Calculated properties

the gas-phase reaction e + NCl → Cl⁺ + N + 2e was studied in ωB97M-V//ωB97X-D3(BJ) (remark: not checked against measurements), where its thermochemical threshold energy at 0 K equals 15.82 eV. the gas-phase ion-pair formation e⁻ + Nb(NH2)4 → Nb(NH2)3⁺ + NH2⁻ + e⁻ was studied in CCSD(T)//ωB97X-D3(BJ) (remark: not checked against measurements), where its thermochemical threshold energy at 0 K equals 9.00 eV. the gas-phase dissociative ionization e⁻ + WMe6 → WMe5⁺ + CH3 + 2 e⁻ was studied in PBE0-D3(BJ)//ωB97X-D3(BJ) (remark: not checked against measurements), where its thermochemical threshold energy at 0 K equals 7.89 eV. Cl atom elimination from TaClBr2 upon gas-phase electron capture to leave the TaBr2⁻ anion was studied in r2SCAN-D4//ωB97X-D3(BJ) (remark: not checked against measurements; a ground state's spin is unsure), where its thermochemical threshold energy at 0 K equals 3.43 eV. the ionizing electron–TiH3(SH) collision producing TiH3 + SH⁺ + 2e in the gas phase was studied in B2GP-PLYP-D3(BJ)//ωB97X-D3(BJ) (remark: not checked against measurements), where its thermochemical threshold energy at 0 K equals 13.61 eV. the gas-phase dissociative electron attachment e⁻ + BMe2(NCO) → BMe(NCO) + CH3⁻ was studied in r2SCAN-D4//ωB97X-D3(BJ) (remark: not checked against measurements), where its thermochemical threshold energy at 0 K equals 4.14 eV. Within PBE0-D3(BJ)//ωB97X-D3(BJ), dissociative electron attachment to gas-phase SnH2F2 yielding F⁻ and SnH2F (remark: not checked against measurements) is found to have a thermochemical threshold energy at 0 K of 1.67 eV. Within ωB97M-V//ωB97X-D3(BJ), the gas-phase ion-pair formation e⁻ + SiMe3(iPr) → SiMe2(iPr)⁺ + CH3⁻ + e⁻ (remark: not checked against measurements) is found to have a thermochemical threshold energy at 0 K of 9.92 eV. Within r2SCAN-D4//ωB97X-D3(BJ), the electron-impact fragmentation of SiO(OH)2 gas into the positive ion SiO(OH)⁺ and the negative ion OH⁻ (remark: not checked against measurements) is found to have a thermochemical threshold energy at 0 K of 12.85 eV. Within PBE0-D3(BJ)//ωB97X-D3(BJ), the SbI⁺ + I + 2e⁻ channel in electron ionization of gaseous SbI2 (remark: not checked against measurements) is found to have a thermochemical threshold energy at 0 K of 10.14 eV. Within CCSD(T)//ωB97X-D3(BJ), the gas-phase ion-pair formation e⁻ + AlMe(NMe2) → AlMe⁺ + NMe2⁻ + e⁻ (remark: not checked against measurements) is found to have a thermochemical threshold energy at 0 K of 9.74 eV. the gas-phase dissociative ionization e⁻ + GeCl2(OH) → GeCl2 + OH⁺ + 2 e⁻ was studied in r2SCAN-D4//ωB97X-D3(BJ) (remark: not checked against measurements), where its thermochemical threshold energy at 0 K equals 15.29 eV. the gas-phase dissociative ionization e⁻ + MoI → Mo + I⁺ + 2 e⁻ was studied in ωB97M-V//ωB97X-D3(BJ) (remark: not checked against measurements; includes a large, rough spin-orbit shift), where its thermochemical threshold energy at 0 K equals 12.90 eV. the gas-phase dissociative ionization e⁻ + SiMe3(OiPr) → SiMe2(OiPr)⁺ + CH3 + 2 e⁻ was studied in r2SCAN-D4//ωB97X-D3(BJ) (remark: not checked against measurements), where its thermochemical threshold energy at 0 K equals 9.56 eV. the gas-phase dissociative electron attachment e⁻ + NHMe → CH2=NH + H⁻ (parent molecule: methylaminyl radical) was studied in CCSD(T)//ωB97X-D3(BJ) (remark: not checked against measurements), where its thermochemical threshold energy at 0 K equals 0.55 eV. the fragmentation of an isolated HfCl3(NC4H8) molecule into HfCl3⁻ and NC4H8 upon electron attachment (ligand: pyrrolidino) was studied in ωB97M-V//ωB97X-D3(BJ) (remark: not checked against measurements), where its thermochemical threshold energy at 0 K equals 2.85 eV. the Te(SiH3) + Cl⁺ + 2e⁻ channel in the electron ionization of gas-phase Te(SiH3)Cl was studied in r2SCAN-D4//ωB97X-D3(BJ) (remark: not checked against measurements), where its thermochemical threshold energy at 0 K equals 15.53 eV. Within PBE0-D3(BJ)//ωB97X-D3(BJ), the gas-phase dissociative ionization e⁻ + AlH3(NCMe) → AlH3 + MeCN⁺ + 2 e⁻ (NCMe: acetonitrile) (remark: not checked against measurements) is found to have a thermochemical threshold energy at 0 K of 12.71 eV. Within r2SCAN-D4//ωB97X-D3(BJ), the gas-phase dissociative ionization e⁻ + NiH(acac) → NiH⁺ + acac + 2 e⁻ (acac: acetylacetonato) (remark: not checked against measurements) is found to have a thermochemical threshold energy at 0 K of 12.39 eV. Within ωB97M-V//ωB97X-D3(BJ), the gas-phase dissociative electron attachment e⁻ + Hf(NH2)3(NMe2) → Hf(NH2)2(NMe2) + NH2⁻ (remark: not checked against measurements) is found to have a thermochemical threshold energy at 0 K of 3.95 eV. Within CCSD(T)//ωB97X-D3(BJ), the GeBr2 + F⁺ + 2e⁻ channel in the electron ionization of gas-phase GeFBr2 (remark: not checked against measurements) is found to have a thermochemical threshold energy at 0 K of 20.59 eV. the gas-phase ion-pair formation e⁻ + MnBr(CO)4 → Mn(CO)4⁺ + Br⁻ + e⁻ was studied in PBE0-D3(BJ)//ωB97X-D3(BJ) (remark: not checked against measurements; a ground state's spin is unsure), where its thermochemical threshold energy at 0 K equals 7.04 eV. the fragmentation of an isolated Si(NCO)3 molecule into Si(NCO)2⁻ and NCO upon electron attachment was studied in B2GP-PLYP-D3(BJ)//ωB97X-D3(BJ) (remark: not checked against measurements), where its thermochemical threshold energy at 0 K equals 2.18 eV. Within r2SCAN-D4//ωB97X-D3(BJ), the MoHF3 + F⁺ + 2e⁻ channel in the electron ionization of gas-phase MoHF4 (remark: not checked against measurements) is found to have a thermochemical threshold energy at 0 K of 21.63 eV. the gas-phase dissociative ionization e⁻ + Os(OH) → Os⁺ + OH + 2 e⁻ was studied in r2SCAN-D4//ωB97X-D3(BJ) (remark: not checked against measurements; includes a large, rough spin-orbit shift), where its thermochemical threshold energy at 0 K equals 12.23 eV. the gas-phase dissociative ionization e⁻ + CdI2 → CdI + I⁺ + 2 e⁻ was studied in r2SCAN-D4//ωB97X-D3(BJ) (remark: not checked against measurements), where its thermochemical threshold energy at 0 K equals 13.22 eV. Cl atom elimination from SnH2Cl2 upon gas-phase electron capture to leave the SnH2Cl⁻ anion was studied in ωB97M-V//ωB97X-D3(BJ) (remark: not checked against measurements), where its thermochemical threshold energy at 0 K equals 1.35 eV. the gas-phase dissociative ionization e⁻ + EtCOMe → CH3C(O)CH2 + CH3⁺ + 2 e⁻ (parent molecule: 2-butanone) was studied in B2GP-PLYP-D3(BJ)//ωB97X-D3(BJ) (remark: this method's mean absolute error is over its lab check's limit), where its thermochemical threshold energy at 0 K equals 13.28 eV. the gas-phase ion-pair formation e⁻ + n-C3F7 → C2F5⁺ + CF2⁻ + e⁻ (parent molecule: heptafluoropropyl radical) was studied in B2GP-PLYP-D3(BJ)//ωB97X-D3(BJ) (remark: not checked against measurements), where its thermochemical threshold energy at 0 K equals 11.34 eV. the gas-phase dissociative ionization e⁻ + SiMe3(OPh) → SiMe2(OPh) + CH3⁺ + 2 e⁻ was studied in ωB97M-V//ωB97X-D3(BJ) (remark: not checked against measurements), where its thermochemical threshold energy at 0 K equals 13.82 eV. the gas-phase ion-pair formation e⁻ + Zr(OMe)4 → Zr(OMe)3⁺ + OCH3⁻ + e⁻ was studied in r2SCAN-D4//ωB97X-D3(BJ) (remark: not checked against measurements), where its thermochemical threshold energy at 0 K equals 9.08 eV. the CF2SH⁺ + F + 2e⁻ channel in electron ionization of gaseous CF3SH (parent molecule: trifluoromethanethiol) was studied in r2SCAN-D4//ωB97X-D3(BJ) (remark: not checked against measurements), where its thermochemical threshold energy at 0 K equals 12.67 eV.